Within hybrid DFT (HSE06), a regular Si–O bond near the a-SiO2/a-InGaZnO4 interface (model 2) (2.1 Å into the amorphous SiO2 from interface 1, total charge 0, reaction: Si-O + a free H atom → Si• + H-O) (remark: one path at one site in one model; an end point may not be fully relaxed; a higher saddle may be missing; more than one step, with one saddle converged; not checked against measurements) is found to have an energy of the transition state relative to the neutral site alone and a free H atom of 0.98 eV.
a single oxygen vacancy near the interface between (100)-oriented orthorhombic Hf0.5Zr0.5O2 and the amorphous SiO2 beneath it (1.8 Å into the amorphous SiO2 from interface 1, total charge 0, reaction: Si-Si + a free H atom → Si• + H-Si, or a bridge of H) was studied in RPBE (remark: one path at one site in one model; an end point may not be fully relaxed; may include a change elsewhere in the stack; more than one step, with one saddle converged; not checked against measurements), where its energy of the transition state relative to the neutral site alone and a free H atom equals 0.28 eV.